Computed values

CsK5P2 [P3m1]
functional: r2SCAN-L
CBM effective mass: 0.17 mₑ

cubic ThCs2I6 [Fm-3m]
functional: DFT (PBEsol)
remark: doubtful
CBM effective mass: 1.02 mₑ

rhombohedral NaNCO [R3m], -2.4% biaxial strain in the (0001) plane
functional: DFT (PBEsol)
CBM effective mass: 0.64 mₑ

orthorhombic ordered Ba0.25Sr0.75Se0.25Te0.75 [Amm2]
functional: mTASK
remark: doubtful
CBM effective mass: 0.38 mₑ

triclinic C6H2B2Cl2Se4 [P-1]
functional: BEEF-vdW
CBM effective mass: 1.22 mₑ

monoclinic C3HClTe3 [P21/c], at 2 GPa
functional: rVV10
CBM effective mass: 0.75 mₑ

BaAlGeH [P3m1], +1.5% uniaxial strain along [0001], other dimensions held
functional: DFT-LDA
CBM effective mass: 0.25 mₑ

triclinic ordered CuZn0.5Cd0.5GaS3 [P1], -2.4% biaxial strain in the (001) plane
functional: DFT (PBEsol)
CBM effective mass: 0.12 mₑ

monoclinic ordered CaSn2Se1.5S1.5 [P2/m]
functional: r2SCAN meta-GGA
CBM effective mass: 0.22 mₑ

rhombohedral NbMn2CuO6 [R3]
functional: r2SCAN meta-GGA
CBM effective mass: 1.89 mₑ

monoclinic In2S3 [Cc], -4.5% uniaxial strain along [010], other dimensions held
functional: mBEEF
CBM effective mass: 0.26 mₑ

monoclinic Te2SeSO8 [Cm], -2.4% uniaxial strain along [100]
functional: mBEEF
CBM effective mass: 0.59 mₑ

InSeF [C2/m]
functional: HSE06+D3(BJ)
CBM effective mass: 0.25 mₑ

InSnCrCl6 [P3]
functional: r2SCAN+rVV10
CBM effective mass: 1.59 mₑ

YLiO2 [P63/mmc]
functional: DFT (PBEsol)
CBM effective mass: 0.49 mₑ

triclinic C16H22N2O4S [P1], at 4 GPa
functional: HLE17
CBM effective mass: 0.99 mₑ

tetragonal Ga2Te5 [I4/m], +2% uniaxial strain along [100]
functional: mBJ
remark: doubtful
CBM effective mass: 0.24 mₑ

FeNb2S6 [Cm], -0.8% uniaxial strain along [010]
functional: r2SCAN+rVV10
remark: doubtful
CBM effective mass: 0.98 mₑ

trigonal H2Ca2O3 [P-3m1], +1.6% uniaxial strain along [11-20]
functional: GLLB-SC
CBM effective mass: 0.58 mₑ

monoclinic AgAuS4 [P2/c]
functional: r2SCAN meta-GGA
CBM effective mass: 0.30 mₑ

monoclinic ordered In0.6Al0.4P0.2Sb0.8 [C2], -3% biaxial strain in the (001) plane
functional: HSE06 hybrid DFT
remark: doubtful: two programs disagree under PBEsol
CBM effective mass: 0.16 mₑ

monoclinic InSbF6 [C2/m], +3% uniaxial strain along [100]
functional: HSE06 hybrid DFT
CBM effective mass: 0.49 mₑ

rhombohedral GaAlSe2Te [R3m]
functional: v2-sregTM
CBM effective mass: 0.14 mₑ

rhombohedral CuLaF6 [R-3m]
functional: DFT (PBEsol)
remark: doubtful
CBM effective mass: 1.04 mₑ